r²SCAN run on Be6Ti5N9 [R-3m] finished: net magnetization = 0.0 μB per atom
r2SCAN+U run on CaMn4Fe3O12 [Im-3] finished: net magnetization = 1.2 μB per atom
r2SCAN+rVV10 run on RbNbBr6 [R-3] finished: net magnetization = 0.0 μB per atom
r²SCAN run on Pd6GeSbP [P-6] finished: net magnetization = 0.0 μB per atom
r²SCAN run on FeScO2(OH)2 [Fdd2] finished: net magnetization = 0.0 μB per atom
GGA-PBE run on Ta2OsB2 [P4/mnc] finished: net magnetization = 0.0 μB per atom
r2SCAN+U run on Cs2LiFeF6 [P-3m1] (remark: the magnetic order is undecided) finished: net magnetization = 0.0 μB per atom
r2SCAN+U run on Cs2FeAuF6 [I4/mmm] finished: net magnetization = 0.0 μB per atom
r²SCAN run on CsNpO4 [P4/nmm] finished: net magnetization = 0.0 μB per atom
r2SCAN+rVV10 run on PbMgBr4 [I41/a] finished: net magnetization = 0.0 μB per atom
optB86b-vdW run on BaYAgTe3 [Cmcm] finished: net magnetization = 0.0 μB per atom
r²SCAN run on Mn3CoGe4 [R3] finished: net magnetization = 1.0 μB per atom
r2SCAN+rVV10 run on NaGd(SO4)2·H2O [P3221] (remark: the magnetic order is undecided) finished: net magnetization = 0.5 μB per atom
r2SCAN+rVV10 run on Cs2PaTaTe6 [Fm-3m] finished: net magnetization = 0.0 μB per atom
HSE run on BaSr2MgSi2O8 [P-3m1] finished: net magnetization = 0.0 μB per atom
HSE06+D3 run on NaBiS2 [I41/amd] finished: net magnetization = 0.0 μB per atom